Calculated properties

Compound	Case	Method	Remark	Optical permittivity perpendicular to c	Optical permittivity along c
wz-GaN:Mg,Zr with 12.5% Mg and 12.5% Zr as percentages of all cation sites	zero external stress, random alloy modelled by one Ga<sub>36</sub>Mg<sub>6</sub>Zr<sub>6</sub>N<sub>48</sub> SQS	GGA-PBEsol	the same calculation in r2SCAN+rVV10 missed its lab check	6.18	6.46
wz-GaN:Mg,Si with 4.17% Mg and 4.17% Si as percentages of all cation sites	zero external stress, random alloy modelled by one Ga<sub>44</sub>Mg<sub>2</sub>Si<sub>2</sub>N<sub>48</sub> SQS	GGA-PBEsol	the same calculation in r2SCAN+rVV10 missed its lab check	5.73	5.92
B-substituted wurtzite Al<sub>0.67</sub>Sc<sub>0.33</sub>N (16.7% cation-site substitution)	(0001) layer biaxially strained by +3%, one Al<sub>24</sub>Sc<sub>16</sub>B<sub>8</sub>N<sub>48</sub> quasirandom cell, no configurational averaging	LDA	the same calculation in r2SCAN+rVV10 missed its lab check	5.80	6.11
Mg-substituted wurtzite ZnO (58.3% cation-site substitution)	zero external stress, random alloy modelled by one Mg<sub>28</sub>Zn<sub>20</sub>O<sub>48</sub> SQS	HSE	the same calculation in r2SCAN+rVV10 missed its lab check	3.09	3.14
wurtzite Al0.67Sc0.33N with O on 12.5% of the anion sites and compensating vacancies on 4.17% of the cation sites	stress-free, one quasi-random Al30Sc16N42O6 cell	HSE	the same calculation in r2SCAN+rVV10 missed its lab check	4.50	4.63
wurtzite AlN with Zn on 6.25% of the cation sites and W on 2.08% of the cation sites	stress-free, one quasi-random Al44Zn3WN48 cell	r²SCAN	the same calculation in r2SCAN+rVV10 missed its lab check	4.43	4.70
wz-Al<sub>0.67</sub>Sc<sub>0.33</sub>N:Zn,Si with 8.33% Zn and 8.33% Si as percentages of all cation sites	zero external stress, random alloy modelled by one Al<sub>24</sub>Sc<sub>16</sub>Si<sub>4</sub>Zn<sub>4</sub>N<sub>48</sub> SQS	GGA-PBEsol	the same calculation in r2SCAN+rVV10 missed its lab check	5.60	5.93
La-substituted wurtzite Al<sub>0.67</sub>Sc<sub>0.33</sub>N (12.5% cation-site substitution)	zero external stress, random alloy modelled by one Al<sub>26</sub>Sc<sub>16</sub>La<sub>6</sub>N<sub>48</sub> SQS	GGA-PBEsol	the same calculation in r2SCAN+rVV10 missed its lab check	6.17	6.38
wurtzite GaN with Mg on 25% of the cation sites and Ge on 25% of the cation sites	stress-free, one quasi-random Ga24Mg12Ge12N48 cell	GGA-PBEsol	the same calculation in r2SCAN+rVV10 missed its lab check	5.76	5.96
B-substituted wurtzite Al<sub>0.75</sub>Sc<sub>0.25</sub>N (8.33% cation-site substitution)	(0001) layer biaxially strained by +1%, one Al<sub>32</sub>Sc<sub>12</sub>B<sub>4</sub>N<sub>48</sub> quasirandom cell, no configurational averaging	r2SCAN+rVV10	this method missed its lab check	4.91	5.10
wurtzite GaN with B on 4.17% of the cation sites	(0001) film at -1% biaxial strain, one quasi-random Ga46B2N48 cell	LDA	the same calculation in r2SCAN+rVV10 missed its lab check	5.56	5.83
wz-AlN:Mg,Ta with 16.7% Mg and 8.33% Ta as percentages of all cation sites	(0001) layer biaxially strained by +1%, one Al<sub>36</sub>Mg<sub>8</sub>Ta<sub>4</sub>N<sub>48</sub> quasirandom cell, no configurational averaging	r2SCAN+rVV10	this method missed its lab check	4.59	4.84
wz-GaN:Sr,Si with 8.33% Sr and 8.33% Si as percentages of all cation sites	zero external stress, random alloy modelled by one Ga<sub>40</sub>Sr<sub>4</sub>Si<sub>4</sub>N<sub>48</sub> SQS	LDA	the same calculation in r2SCAN+rVV10 missed its lab check	5.85	6.04
wz-AlN:B,Gd with 12.5% B and 12.5% Gd as percentages of all cation sites	zero external stress, random alloy modelled by one Al<sub>36</sub>B<sub>6</sub>Gd<sub>6</sub>N<sub>48</sub> SQS	HSE	the same calculation in r2SCAN+rVV10 missed its lab check	4.65	4.74
wz-AlN:Mg,Si with 4.17% Mg and 4.17% Si as percentages of all cation sites	zero external stress, random alloy modelled by one Al<sub>44</sub>Mg<sub>2</sub>Si<sub>2</sub>N<sub>48</sub> SQS	GGA-PBEsol	the same calculation in r2SCAN+rVV10 missed its lab check	4.55	4.78
La-substituted wurtzite Ga<sub>0.75</sub>Sc<sub>0.25</sub>N (16.7% cation-site substitution)	zero external stress, random alloy modelled by one Ga<sub>28</sub>Sc<sub>12</sub>La<sub>8</sub>N<sub>48</sub> SQS	HSE	the same calculation in r2SCAN+rVV10 missed its lab check	5.84	5.92